Q: What does G0W0 from HSE06 with spin-orbit coupling give for SrAuSb (F-43m) (start: HSE06)?
A: The energy margin of the class assignment at the G0W0 level is 0.76 eV, the E_inv (G0W0, negative for inverted bands) is -0.91 eV and the lasting inversion energy from one-shot GW is -0.76 eV.

Task: estimate the G0W0 from HSE06 with spin-orbit coupling result for W3Al8 (C2/m) (start: HSE06).
Answer: energy margin of the class assignment at the G0W0 level 0.40 eV, E_inv (G0W0, negative for inverted bands) -0.42 eV and lasting inversion energy from one-shot GW -0.40 eV